Formula; Space group; Case; Method; Plasma energy of the free electrons [eV]
half-Heusler MgPtSn; -; wavelength: 633, thickness: 10; PBEsol, from the optical spectrum; 7.21
CuAl4; Cmmm, No. 65; -; r2SCAN, from the optical spectrum; 8.46
KMo4O6; P4/mbm; -; r2SCAN, from the optical spectrum; 2.24
Na5Mg3SbN; P4mm, No. 99; wavelength: 800, thickness: 10; r2SCAN, from the optical spectrum; 3.25
CoGa3; P42/mnm, No. 136; -; r2SCAN, from the optical spectrum; 2.51
Ba2Th3N4; P-3m1, No. 164; -; r2SCAN, from the optical spectrum; 3.67
BaMg2Ag4; I4/mmm, No. 139; -; r2SCAN, from the optical spectrum; 4.09
Na2As; I4/mcm; -; r2SCAN, from the optical spectrum; 4.12
Ca4ZrN3; P21/m, No. 11; wavelength: 633, thickness: 10; r2SCAN, from the optical spectrum; 2.20
Mg3SnN; Pm-3m, No. 221; -; r2SCAN, from the optical spectrum; 4.47
C40 tantalum digermanide; -; wavelength: 633, thickness: 10; r2SCAN, from the optical spectrum; 3.83
Sr6V5MoO18; P-3m1; wavelength: 633, thickness: 10; r2SCAN, from the optical spectrum; 1.84